Simulation summary

PBEsol predicts that MoB3 in R-3m has an elastic constant C33 of 436.9 GPa, an elastic constant C44 of 257.7 GPa, a Poisson's ratio (Hill average) of 0.179, a longitudinal speed of sound in a polycrystal of 10.01 km/s, a transverse speed of sound in a polycrystal of 6.257 km/s and an elastic Debye temperature of 984.7 K.
PBEsol predicts that Cd2CsPRbSb in P-3m1 (on the lattice of CsRbZn2SbP) has an elastic constant C33 of 46.32 GPa, an elastic constant C44 of 13.57 GPa, a Poisson's ratio (Hill average) of 0.339, a longitudinal speed of sound in a polycrystal of 3.317 km/s, a transverse speed of sound in a polycrystal of 1.638 km/s and an elastic Debye temperature of 175.1 K.
HSE06 predicts that AuIn5Y3 in P-62m has an elastic constant C33 of 119.0 GPa, an elastic constant C44 of 56.20 GPa, a Poisson's ratio (Hill average) of 0.270, a longitudinal speed of sound in a polycrystal of 3.896 km/s, a transverse speed of sound in a polycrystal of 2.187 km/s and an elastic Debye temperature of 249.2 K.
HSE06 predicts that Ba2BiBr in R-3m (on the lattice of Ba2BiI) has an elastic constant C33 of 20.62 GPa, an elastic constant C44 of 5.25 GPa, a Poisson's ratio (Hill average) of 0.284, a longitudinal speed of sound in a polycrystal of 2.187 km/s, a transverse speed of sound in a polycrystal of 1.202 km/s and an elastic Debye temperature of 110.2 K.
r2SCAN gives WCu8 in I4/mmm (on the lattice of WNi8) an elastic constant C33 of 315.6 GPa, an elastic constant C44 of 137.6 GPa, a Poisson's ratio (Hill average) of 0.387, a longitudinal speed of sound in a polycrystal of 5.636 km/s, a transverse speed of sound in a polycrystal of 2.418 km/s and an elastic Debye temperature of 366.6 K.
r2SCAN predicts that Bi2OPb5Se in P4/mmm has an elastic constant C33 of 100.4 GPa, an elastic constant C44 of 11.82 GPa, a Poisson's ratio (Hill average) of 0.326, a longitudinal speed of sound in a polycrystal of 2.842 km/s, a transverse speed of sound in a polycrystal of 1.443 km/s and an elastic Debye temperature of 154.8 K.
r2SCAN gives AsCaO6Sb in P312 an elastic constant C33 of 131.9 GPa, an elastic constant C44 of 51.00 GPa, a Poisson's ratio (Hill average) of 0.275, a longitudinal speed of sound in a polycrystal of 6.482 km/s, a transverse speed of sound in a polycrystal of 3.609 km/s and an elastic Debye temperature of 515.8 K.
r2SCAN predicts that BaCu2Pt3 in P6/mmm has an elastic constant C33 of 236.3 GPa, an elastic constant C44 of 59.07 GPa, a Poisson's ratio (Hill average) of 0.307, a longitudinal speed of sound in a polycrystal of 4.124 km/s, a transverse speed of sound in a polycrystal of 2.176 km/s and an elastic Debye temperature of 276.2 K.
PBEsol predicts that AgCdNi2Sc4 in R-3m has an elastic constant C33 of 144.2 GPa, an elastic constant C44 of 28.43 GPa, a Poisson's ratio (Hill average) of 0.362, a longitudinal speed of sound in a polycrystal of 4.812 km/s, a transverse speed of sound in a polycrystal of 2.237 km/s and an elastic Debye temperature of 287.5 K.
PBEsol gives ordered Sn0.2Si0.8 in I41/amd an elastic constant C33 of 128.1 GPa, an elastic constant C44 of 58.24 GPa, a Poisson's ratio (Hill average) of 0.245, a Vickers hardness (empirical estimate) of 7.337 GPa, a longitudinal speed of sound in a polycrystal of 6.503 km/s and a transverse speed of sound in a polycrystal of 3.780 km/s.
PBEsol predicts that BiSbSc2Ti2 in I4mm has an elastic constant C33 of 173.8 GPa, an elastic constant C44 of 45.96 GPa, a Poisson's ratio (Hill average) of 0.283, a longitudinal speed of sound in a polycrystal of 4.769 km/s, a transverse speed of sound in a polycrystal of 2.621 km/s and an elastic Debye temperature of 316.1 K.
r2SCAN predicts that CdMg4Pd3 in R-3m has an elastic constant C33 of 159.0 GPa, an elastic constant C44 of 28.20 GPa, a Poisson's ratio (Hill average) of 0.342, a longitudinal speed of sound in a polycrystal of 4.441 km/s, a transverse speed of sound in a polycrystal of 2.179 km/s and an elastic Debye temperature of 284.5 K.
r2SCAN+D3(BJ) gives Se2Te4Ti3 in P-3m1 (on the lattice of Zr3Se2Te4) an elastic constant C33 of 8.37 GPa, an elastic constant C44 of 7.61 GPa and a Poisson's ratio (Hill average) of 0.106.
PBEsol gives CdGd3O in R-3m an elastic constant C33 of 138.6 GPa, an elastic constant C44 of 51.36 GPa, a highest zone-centre vibration of the computed cell of 385.6 cm⁻¹, a largest spin moment on one atom of 6.947 μB, a Poisson's ratio (Hill average) of 0.251 and a longitudinal speed of sound in a polycrystal of 3.960 km/s.
PBEsol gives Al3SbAs2 in P-3m1 an elastic constant C33 of 127.2 GPa, an elastic constant C44 of 45.23 GPa, a Poisson's ratio (Hill average) of 0.290, a longitudinal speed of sound in a polycrystal of 5.145 km/s, a transverse speed of sound in a polycrystal of 2.798 km/s and an elastic Debye temperature of 343.7 K.
r2SCAN predicts that lead zirconate (PbZrO3) in R-3 has an elastic constant C33 of 14.62 GPa, an elastic constant C44 of 16.27 GPa, a Poisson's ratio (Hill average) of 0.242, a longitudinal speed of sound in a polycrystal of 3.238 km/s, a transverse speed of sound in a polycrystal of 1.888 km/s and an elastic Debye temperature of 241.4 K.
PBEsol predicts that Mg2Sc2Ti in I4/mmm has an elastic constant C33 of 80.11 GPa, an elastic constant C44 of 59.32 GPa, a Poisson's ratio (Hill average) of 0.244, a longitudinal speed of sound in a polycrystal of 5.939 km/s, a transverse speed of sound in a polycrystal of 3.455 km/s and an elastic Debye temperature of 410.9 K.
PBEsol gives B2AsBi in R3m (on the lattice of B2AsSb) an elastic constant C33 of 309.4 GPa, an elastic constant C44 of 78.45 GPa, a Poisson's ratio (Hill average) of 0.240, a longitudinal speed of sound in a polycrystal of 5.621 km/s, a transverse speed of sound in a polycrystal of 3.287 km/s and an elastic Debye temperature of 433.6 K.
r2SCAN gives C3NNb2V2 in R-3m an elastic constant C33 of 547.3 GPa, an elastic constant C44 of 188.5 GPa, a Poisson's ratio (Hill average) of 0.248, a longitudinal speed of sound in a polycrystal of 8.927 km/s, a transverse speed of sound in a polycrystal of 5.168 km/s and an elastic Debye temperature of 792.6 K.
HSE06 predicts that Al2Rh2Y in I4/mmm (on the lattice of YCo2Al2) has an elastic constant C33 of 282.4 GPa, an elastic constant C44 of 40.86 GPa, a Poisson's ratio (Hill average) of 0.435, a longitudinal speed of sound in a polycrystal of 5.812 km/s, a transverse speed of sound in a polycrystal of 1.969 km/s and an elastic Debye temperature of 266.3 K.
HSEsol gives C2InSnTi4 in P-6m2 an elastic constant C33 of 304.1 GPa, an elastic constant C44 of 112.2 GPa, a Poisson's ratio (Hill average) of 0.202, a longitudinal speed of sound in a polycrystal of 6.958 km/s, a transverse speed of sound in a polycrystal of 4.251 km/s and an elastic Debye temperature of 574.5 K.
rVV10 gives nickel diselenide (NiSe2) in P63mc an elastic constant C33 of 59.40 GPa, an elastic constant C44 of 4.61 GPa and a Poisson's ratio (Hill average) of 0.364.
r2SCAN predicts that AlF6Tl in R-3 has an elastic constant C33 of 93.49 GPa, an elastic constant C44 of 52.23 GPa, a longitudinal speed of sound in a polycrystal of 3.638 km/s, a transverse speed of sound in a polycrystal of 2.288 km/s and an elastic Debye temperature of 322.0 K.
PBEsol predicts that FH5Rb2Sn in I4mm has an elastic constant C33 of 22.10 GPa, an elastic constant C44 of 7.44 GPa, a Poisson's ratio (Hill average) of 0.302, a longitudinal speed of sound in a polycrystal of 2.679 km/s, a transverse speed of sound in a polycrystal of 1.428 km/s and an elastic Debye temperature of 185.1 K.